PBE gives SnCuAu2 in P2_1/m, monoclinic (remark: doubtful: it includes the strain energy of another functional's geometry) a formation enthalpy of -0.04 eV/atom.